DFT results

When spinel Lu2MnSe4 is calculated with r2SCAN (remark: with a gain too small to trust), the twist rate of the spin spiral is 112 ° per nm, the spin-spiral wavelength λ is 32 Å and the deviation from collinearity of the nearest mutually rotated spins in the spin spiral is 45 deg.